Relaxed structures from a DFT study of the aqueous cleavage of the Si-Si bond of SiH(OH)2-SiH3 (a cluster model of silicon) by acid hydrolysis with H3O⁺; 3 further explicit waters

They can include metastable forms and fragments. Learned potentials proposed many of the starting structures.

The reactants' complex (15 H, 6 O and 2 Si atoms, charge +1, singlet), relaxed in B3LYP-D4 in a continuum of water:
23
pbc="F F F"
O 0.756 1.771 0.431
Si -0.914 1.628 0.351
O -1.239 0.074 0.793
Si -1.649 2.091 -1.835
O 2.208 -0.325 1.078
O 0.395 -1.186 2.669
O 1.912 -1.813 -0.953
O -0.838 -1.806 -1.106
H 1.188 2.612 0.209
H -1.518 2.493 1.39
H -1.137 -0.636 0.104
H -3.134 2.094 -1.895
H -1.146 3.421 -2.273
H -1.13 1.052 -2.763
H 1.579 -0.713 1.795
H 1.76 0.534 0.804
H 2.237 -2.719 -0.825
H 0.387 -0.785 3.553
H -0.33 -0.742 2.169
H 2.132 -0.959 0.255
H 0.932 -1.892 -1.059
H -1.184 -1.536 -1.974
H -1.265 -2.658 -0.917

The products' complex (15 H, 6 O and 2 Si atoms, charge +1, singlet), relaxed in B3LYP-D4 in a continuum of water:
23
pbc="F F F"
O -0.263 -1.297 0.533
Si -1.551 -0.772 -0.36
O -2.654 0.036 0.518
Si 2.185 -2.519 -1.448
O 0.236 2.312 0
O -0.89 0.319 -1.42
O -1.845 2.489 1.56
O 1.646 0.623 1.222
H -0.381 -2.018 1.172
H -2.225 -1.889 -1.031
H -2.422 0.895 0.945
H 1.635 -3.596 -0.591
H 3.22 -3.092 -2.346
H 2.802 -1.465 -0.608
H -0.162 1.706 -0.69
H -0.53 2.51 0.639
H 0.903 1.691 0.523
H -0.261 0 -2.089
H 1.104 -1.93 -2.277
H -1.657 2.503 2.513
H -2.46 3.225 1.405
H 1.077 -0.162 1.042
H 2.493 0.431 0.788

An intermediate (15 H, 6 O and 2 Si atoms, charge +1, singlet), relaxed in B3LYP-D4 in a continuum of water:
23
pbc="F F F"
O -1.34 0.494 0.562
Si -0.572 -1.094 0.362
O 0.704 -0.484 1.361
Si 0.396 -3.359 0.262
O -0.219 2.664 -0.182
O -0.402 -0.802 -1.337
O -0.039 1.417 -2.407
O 1.529 1.867 1.499
H -2.295 0.457 0.409
H -1.838 -1.744 0.855
H 1.461 -1.078 1.474
H 0.308 -4.005 1.613
H -0.446 -4.23 -0.622
H 1.807 -3.613 -0.187
H -0.729 3.482 -0.067
H 0.904 2.362 0.851
H -0.792 1.88 0.148
H -0.23 0.457 -1.982
H 0.072 -1.478 -1.845
H -0.758 1.631 -3.03
H -0.093 2.073 -1.621
H 1.177 0.863 1.496
H 1.395 2.239 2.39
